Calculated properties

thermal (plasma-free) ALD of Ru on Ru(0001), RuOF$_{4}$ + H$_{2}$ chemistry, doses: 10 Pa for 2 s then 100 Pa for 10 s, with 5 s purges
functional: a mean-field microkinetic model on RPBE//rev-vdW-DF2 (worse than guessing on published processes)
remark: this model missed its lab check; no growth of Ru, with solid RuO2 favoured; that may be false, as this functional puts deposition too far uphill
net number of Ru atoms deposited per unit area per cycle at 100 °C: 0.00 atoms/nm²